Formula & Space group & System & Method & Remark & Result \\
\hline
ordered Cd$_{0.25}$Zn$_{0.75}$Te & #160 & aluminum atom occupying a cadmium lattice site (AlCd), site fraction 1/4 & r²SCAN & - & lattice constant a 4.398 Å; lattice constant c 43.20 Å; mean distance from the doped site to its 4 nearest neighbours 2.668 Å; change in volume per atom -0.055 % \\
Al$_3$CuNi$_2$ & #11 & neutral aluminum-on-nickel antisite defect (AlNi) (site 1 of 2), pure-element reservoirs, 24-atom supercell & HSE & doubtful: it includes the strain energy of another functional's geometry & formation energy 2.31 eV \\
IrTaCa & #129 & (100) face, slab thickness = 8.9 Å & BEEF-vdW & doubtful: it includes the strain energy of another functional's geometry & surface energy 1.56 J/m² \\
MgScPt & P-62m & - & PET-OMat-S (machine-learned potential) & - & bulk modulus 94 GPa \\
Au$_8$Ge & #139 & (110) face, slab thickness = 18.5 Å & DFT-LDA & - & work function 4.99 eV \\
ordered Mg$_{0.25}$Cd$_{0.75}$Te & #215 & bismuth atom occupying a tellurium lattice site (BiTe), site fraction 1/16 & r²SCAN & doubtful & net spin moment of the cell 1 μB; largest spin moment on one atom 0.217 μB \\
ScTi5N6 & C2/m & - & DFT-LDA & - & density of states within about 0.4 eV of the Fermi level 0.391 states/eV per atom \\
NiRe2O8 & P-3m1 & sheet, 2 layers & HISS & - & hole mass (harmonic mean over directions) 2.418 m_e; largest spin moment on one atom 1.785 μB \\
Sc$_4$CNO$_2$ & #139 & yttrium atom occupying a scandium lattice site (YSc) (next to 1 C, 1 N and 4 O), site fraction 1/16 & r²SCAN & - & lattice constant a 4.541 Å; lattice constant c 9.049 Å; mean distance from the doped site to its 6 nearest neighbours 2.336 Å; change in volume per atom 1.720 % \\
beta-tungsten trioxide & #60 & iron atom occupying a tungsten lattice site (FeW), site fraction 1/8 & GGA-PBEsol & - & calculated gap between filled and empty levels 0.000 eV \\
Ni$_2$P$_2$O$_7$ (nickel pyrophosphate) & #12 & neutral oxygen vacancy (VO) (site 1 of 3), 33-site supercell & DD-r²SCANH & not the ground state & calculated widest gap near the Fermi level 5.662 eV; calculated gap between filled and empty levels 5.662 eV; net spin moment of the cell 12 μB; largest spin moment on one atom 1.807 μB \\
AlPt$_2$CaSi & #129 & (100) face, slab thickness = 8.3 Å & r²SCAN & - & surface energy 1.18 J/m² \\
AuLa$_2$ & #62 & silver atom occupying a gold lattice site (AgAu), site fraction 1/8 & r²SCAN+rVV10 & - & substitution energy 1.35 eV \\
Ti$_3$Zr$_3$GeSi$_2$ & #189 & (10$\bar{1}$0) face, slab thickness = 12.2 Å & HSE & - & calculated band gap 0.00 eV \\
Pb$_2$Ag$_5$O$_6$ & #162 & bismuth atom occupying a silver lattice site (BiAg) (3-fold site), site fraction 1/10 & r²SCAN & - & lattice constant a 6.063 Å; lattice constant c 6.549 Å; mean distance from the doped site to its 3 nearest neighbours 2.110 Å; change in volume per atom 5.239 % \\
Ca2AgIn & Fm-3m & - & HISS & - & density of states within about 0.2 eV of the Fermi level 0.489 states/eV per atom; mean Fermi velocity 7.979 10⁵ m/s \\
9R-barium ruthenate & #166 & cadmium atom occupying a ruthenium lattice site (CdRu) (site 2 of 2), site fraction 1/6 & HSE & - & density of states within about 0.4 eV of the Fermi level 0.258 states/eV per atom \\
ordered W$_{0.75}$Mo$_{0.25}$C & #44 & - & r²SCAN+SOC & doubtful: it includes the strain energy of another functional's geometry & formation energy -0.21 eV per atom \\
Pb4CdS5 & I4 & (110) surface, 19.4 Å film & GGA-PBEsol & - & surface energy 0.33 J/m² \\
ordered In$_{0.25}$Ga$_{0.75}$Se & #8 & sheet, number of layers: 1 & HISS & doubtful & hole mass (harmonic mean over directions) 4.569 m_e \\
TiFeSi & Pnma & (010) surface, 3.9 Å film & GGA-PBEsol & - & surface energy 2.62 J/m² \\
Zr2S3 & P-31c & neutral Zr vacancy (site 3 of 3), 40-atom cell, Zr-rich & GGA-PBEsol & - & formation energy 3.61 eV \\
TaW2S4Se2 & Cm & - & HISS & - & calculated band gap 0.00 eV \\
Mg2Fe3P & R-3m & Zn substituting for Fe, 1 in 12 & r²SCAN & not the ground state & lattice constant a 4.980 Å; lattice constant c 11.51 Å; mean distance from the doped site to its 12 nearest neighbours 2.710 Å; change in volume per atom 2.592 % \\